Calculated properties

- Ga3PdTa2 [P6_3/mmc]: r²SCAN bare plasma frequency ωpl 3.15 eV, Fermi-surface rms average of vF 4.17 ×10⁵ m/s, ρλ 22.6 ×10⁻¹⁶ Ω m², ωp,min 2.74 eV, ωp,max 3.83 eV, product of resistivity and electron mean free path along the most favourable axis 15.5 ×10⁻¹⁶ Ω m²
- CaGeRh [P4/nmm]: r²SCAN real part of the dielectric constant at a wavelength of 633 nm 4.8, imaginary part of the dielectric function at 633 nm 16
- Cl6Li2NaPu [R3]: r²SCAN conduction-band density-of-states effective mass 27 m₀, effective density of states at the conduction band edge at room temperature 3.4e+21 cm^-3, CB1–CB2 separation within the CBM spin channel 0.02 eV, absolute energy difference between the majority- and minority-spin conduction band edges 1.65 eV, m*_DOS,h 27 m₀, valence band effective density of states Nv at room temperature 3.5e+21 cm^-3
- Au2BaGeSn [P4/nmm]: r²SCAN bulk modulus B 70 GPa